DFT results

ordered Zr0.5Hf0.5N in P-6m2 | PET-OMat-S (machine-learned potential) | cell volume per atom 11.9 Å³/atom
Cr7HfLu in R-3m | DFT-PBE | net magnetization 0.00 μ_B/atom
R-niobium(V) oxide, under uniaxial strain of +1% in the [100] direction | DFT-PBEsol | average electron effective mass 0.58 mₑ; vs measured: Nb2O5 (α): electron mass 4 m_e (oxygen-deficient, n-type, Seebeck effect)
La2YScO6 in Amm2 | DFT-PBEsol | a 3.749 angstrom | cell parameter along the b axis 9.273 angstrom | c lattice constant 8.484 angstrom | crystal density 5.716 g/cm^3 | mean distance to the closest neighbouring atom 2.194 angstrom | shortest center-to-vertex distance in the La coordination polyhedron 2.362 angstrom
Al2ScB3N6 in P-6m2 | DFT-r2SCAN (remark: doubtful: it includes the strain energy of another functional's geometry) | enthalpy of formation -0.16 eV per atom
NiAl2 in P-3m1, +1% biaxial strain in the (0001) plane | DFT-PBEsol (remark: without LO-TO splitting) | ω_max(Γ) 357 cm-1
AlBNAs in R3m | PET-OMat-S (machine-learned potential) | modulus of rigidity (Hill average) 96.73 GPa | aggregate Young's modulus Y (VRH) 236.5 GPa | C11 311.1 GPa | C12 64.60 GPa | C13 52.44 GPa | C33 318.4 GPa
antiperovskite Sc3AlC in Pm-3m | DFT-PBE (remark: doubtful) | DOS within ~0.2 eV of EF 0.196 states/eV per atom
TiPtSi in F-43m | optB88-vdW | computed bandgap energy 0.00 eV
Ni3Fe2S2 in R-3m | DFT-PBEsol | cell volume per atom 12.6 Å³/atom
Hg2B2O5 in P-1 | DFT-PBE (remark: doubtful) | mh* (harmonic average over directions) 3.424 mₑ
Pt2Sr in Fd-3m | DFT-PBEsol | crystal density 13.60 g/cm^3 | mean distance to the closest neighbouring atom 2.900 angstrom | a 7.757 angstrom | average nearest-neighbor distance at the 16-coordinate Sr site 3.251 angstrom; vs measured: density 13.65 g/cm³ (Cu2Mg type (C15)), a = 7.742 Å (Cu2Mg type (C15), X-ray diffraction)
ordered AlP0.5As0.5 in P3m1 | DFT-PBE | mh* (harmonic average over directions) 0.321 mₑ
Ga4Al3As7 in R3m | revPBE+D3(BJ) (remark: doubtful: it includes the strain energy of another functional's geometry) | enthalpy of formation -0.30 eV per atom
wurtzite AlAs in P63mc, +2% biaxial strain in the (0001) plane | revPBE+D3(BJ) | softest optical mode frequency at q = 0 (negative if unstable) 68.52 cm-1
AlGaLa2O6 in R-3 | r2SCAN+rVV10 | computed Eg^dir 4.925 eV